Calculated properties

Crystal; System; Functional; Remark; Log10 of the rate constant of the reaction from the adsorbed state in s⁻¹ (250 °C)
amorphous SiO2 film surface with an areal OH density of 4.1/nm²; "reaction O-[C4H12NSi]* + Ti(NMe2)4 → O-Ti(NMe2)3* + [C4H12NSi]NMe2 (Ti(NMe2)4 = tetrakis(dimethylamido)titanium) at a full inhibitor layer of bis(dimethylamino)dimethylsilane (bound by SiMe2(NMe2)2 + H* → SiC4H12N* + C2H7N; 2.1 per nm²), less one molecule per cell,, 1.45 nm² surface unit cell, gas-phase pressure of 10 Pa"; transition-state theory on ωB97M-V//r2SCAN+rVV10; "not checked against measurements; a higher saddle may lie on the way; an unconfirmed saddle; one patch of a glass that a learned potential made; the reference layer relaxed to a lower form; the slab has a lower form; with estimated vibrations"; -2.1